Calculated properties

Q: What does rigid-ion Morse (force field) give for MgZn2O3 [Ama2]?
A: The E_mix (ref. MgO and ZnO, both Pm-3n) is 0.232 meV/atom.